Computed values

rocksalt NbC / r²SCAN / unscreened Drude plasma frequency ħω_p 7.66 eV / lowest plasmon frequency 17.87 eV / −Re(ε)/Im(ε) at a wavelength of 633 nm 0.20 / solar energy absorption of an opaque layer 38 % / luminous transmittance of a 10 nm thick film 41 % / mean interband ε″ (800–2500 nm) 14
KTl2NiBr6 (P21/c) / r2SCAN+U+rVV10 / average partial charge on potassium by Bader partitioning 0.83 e / average partial charge on thallium by Bader partitioning 0.77 e / average partial charge on nickel by Bader partitioning 1.04 e / average partial charge on bromine by Bader partitioning -0.57 e
LaAg(CO3)2 (C2/c) / r²SCAN / band gap pressure coefficient 9.9 meV/GPa / calculated derivative of the band gap with respect to ln V -0.36 eV / calculated rate of change of the minimum vertical gap with the natural logarithm of volume -0.09 eV / modulus of hydrostatic compression 36.4 GPa
Ba2BiZnO6 (Fm-3m) / r²SCAN / first-neighbor distance r(Zn–O) 2.06 angstrom / first-neighbor distance r(Bi–O) 2.09 angstrom / first-neighbor distance r(Ba–O) 2.94 angstrom
C12H14Cl2Te (P-1) / r2SCAN+rVV10 / main component Vzz of the EFG tensor at Te -65.5 ×10²¹ V/m² / asymmetry parameter η of the Te EFG tensor 0.65
Ag11In9 (P2/m) / r²SCAN / distance between nearest silver atoms 2.76 angstrom / first-neighbor distance r(Ag–In) 2.79 angstrom
HfNbB3 (Cmcm) / r²SCAN / distance between nearest boron atoms 1.82 angstrom / first-neighbor distance r(Nb–B) 2.42 angstrom / first-neighbor distance r(Hf–B) 2.49 angstrom
La3Y13O24 (C2) / r2SCAN shifted to the HSE06 gap / E_onset (direct absorption, α = 1/μm) 5.42 eV / calculated absorption edge offset above Eg 0.20 eV / E_onset (direct absorption, α = 10/μm) 6.24 eV / direct optical absorption coefficient α at λ = 589 nm 0.00 per μm / ideal solar cell efficiency η (thickness L = 0.5 μm, direct absorption) 0.0 %
Zn4(P2S6)3 (C2/m) / r2SCAN+rVV10 shifted to the HSE06 gap / E_onset (direct absorption, α = 1/μm) 3.17 eV / calculated absorption edge offset above Eg 0.40 eV / E_onset (direct absorption, α = 10/μm) 3.97 eV / direct optical absorption coefficient α at λ = 589 nm 0.00 per μm / ideal solar cell efficiency η (thickness L = 0.5 μm, direct absorption) 3.0 %
Cs(NH3)2Cl (C2/c) / r2SCAN+rVV10 / E_hull 27 meV per atom / cohesive energy (E_coh) 3.30 eV atom⁻¹ / mass density 2.56 g/cm3
CrPt2Cu (I4/mmm) / r²SCAN / size of the Cu NMR quadrupolar coupling CQ 11.3 MHz / max. NQR freq. (Cu) 5.65 MHz
RhAgZn4 (C2/m) / r²SCAN / distance between nearest zinc atoms 2.57 angstrom / first-neighbor distance r(Rh–Zn) 2.59 angstrom / first-neighbor distance r(Ag–Zn) 2.71 angstrom
Sr3CaNi2W2O12 (P1) / r2SCAN+U / main component Vzz of the EFG tensor at Ca -2.50 ×10²¹ V/m² / asymmetry parameter η of the Ca EFG tensor 0.39 / size of the Ca NMR quadrupolar coupling CQ 2.46 MHz / max. NQR freq. (Ca) 0.520 MHz
Ti5Ta (Cm) / r²SCAN / cell volume per atom 17 Å³/atom
ZrTiCuZn (Pma2) / r²SCAN / plasma frequency 2.06 eV / r.m.s. Fermi speed 2.12 ×10⁵ m/s / ρλ 27.4 ×10⁻¹⁶ Ω m² / minimum plasma frequency 2.03 eV / highest plasma frequency ωp in any direction 2.11 eV / ρλ product along the best axis 23.8 ×10⁻¹⁶ Ω m²
NaSr2AlP3 (C2/m) / r²SCAN / mean Bader basin volume V_Bader of Na 10.0 Å^3 / mean Bader basin volume V_Bader of Sr 19.7 Å^3 / mean Bader basin volume V_Bader of Al 6.4 Å^3 / mean Bader basin volume V_Bader of P 37.4 Å^3
MgHfPd2Sb2 (I-42d) / r²SCAN / Sb 5p electron count per atom (filled states) 3.9 / mean energy of the filled antimony 5p states measured from the valence band edge -3.85 eV
Cs2Ce2PaS6 (C2/m) / r2SCAN+rVV10 / main component Vzz of the EFG tensor at Cs -11.4 ×10²¹ V/m² / asymmetry parameter η of the Cs EFG tensor 0.11 / size of the Cs NMR quadrupolar coupling CQ 0.947 MHz / max. NQR freq. (Cs) 0.203 MHz
Ni3VSe3S (R3m) / r²SCAN / main component Vzz of the EFG tensor at Ni 1.91 ×10²¹ V/m² / asymmetry parameter η of the Ni EFG tensor 0.30 / size of the Ni NMR quadrupolar coupling CQ 7.48 MHz / max. NQR freq. (Ni) 3.79 MHz / main component Vzz of the EFG tensor at V -0.71 ×10²¹ V/m² / asymmetry parameter η of the V EFG tensor 0.00
AcRhSiN (P4/nmm) / r²SCAN / CIELAB lightness 59 / CIE 1976 a* coordinate -3 / color parameter b* -5 / chroma (C*ab) 5
CdBiSb (C2/m) / r2SCAN+rVV10 / Im ε_inter at ħω = 0.5 eV 185 / Im ε_inter at ħω = 0.75 eV 84 / Im ε_inter at ħω = 1 eV 41 / Im ε_inter at ħω = 1.25 eV 34 / Im ε_inter at ħω = 1.5 eV 26 / Im ε_inter at ħω = 2 eV 16
Nb2Ru3Pd3 (Pmmm) / r²SCAN / Im ε_inter at ħω = 0.5 eV 67 / Im ε_inter at ħω = 0.75 eV 46 / Im ε_inter at ħω = 1 eV 41 / Im ε_inter at ħω = 1.25 eV 41 / Im ε_inter at ħω = 1.5 eV 53 / Im ε_inter at ħω = 2 eV 42
Na2BaFeV2O8 (C2/m) / r2SCAN+U / first-neighbor distance r(V–O) 1.69 angstrom / first-neighbor distance r(Fe–O) 2.08 angstrom / first-neighbor distance r(Na–O) 2.30 angstrom / first-neighbor distance r(Ba–O) 2.76 angstrom
ordered Hf0.5Zr0.5Mo2 (F-43m) / r²SCAN / Hf 5d electron count per atom (filled states) 2.8 / mean energy of the filled hafnium 5d states measured from the Fermi level -1.72 eV / Zr 4d electron count per atom (filled states) 2.9 / mean energy of the filled zirconium 4d states measured from the Fermi level -1.70 eV / Mo 4d electron count per atom (filled states) 5.2 / mean energy of the filled molybdenum 4d states measured from the Fermi level -2.30 eV
SrV(BO3)2 (P-1) / r2SCAN+U / shear elastic modulus 50.8 GPa / modulus of elasticity 133 GPa / negative ratio of transverse to axial strain 0.31 / mass density 3.83 g/cm3 / modulus of hydrostatic compression 109 GPa / Ranganathan–Ostoja-Starzewski anisotropy index 3.1
Pb2LuAl3O8 (Pn-3m) / r²SCAN / elastic constant C11 156 GPa / elastic constant C12 86.7 GPa / elastic constant C44 69.7 GPa
post-perovskite CaRuO3 / r2SCAN shifted to the HSE06 gap / refractive index along the a axis at 589 nm 2.62 / real part of the refractive index for E ∥ b at 589 nm 2.43 / index of refraction for c-polarized light (589 nm) 3.29
Y2Sc (R3m) / r²SCAN / main component Vzz of the EFG tensor at Sc 0.31 ×10²¹ V/m² / asymmetry parameter η of the Sc EFG tensor 0.00 / size of the Sc NMR quadrupolar coupling CQ 1.66 MHz / max. NQR freq. (Sc) 0.356 MHz
NaTl3Se2 (C2/m) / r2SCAN+rVV10 / cell volume per atom 31 Å³/atom
WMnP (Pnma) / r²SCAN / first-neighbor distance r(Mn–P) 2.27 angstrom / first-neighbor distance r(W–P) 2.45 angstrom
Ba4ZnIr2O10 (Cmc21) / r²SCAN / heat of formation -2.0 eV atom⁻¹
Mg5Ga5Sn (P-6m2) / r²SCAN / reflectance at 450 nm 79 % / reflectance at 550 nm 80 % / reflectance at 633 nm 81 % / reflectance at 650 nm 81 %